Nb2CP [Pmc21], at 4.5 GPa | optB88-vdW | volume per atom 14.2 Å³/atom
InGaAlP3 [Cm], +0.5% uniaxial strain along [010] | DFT-PBEsol | volume per atom 21.9 Å³/atom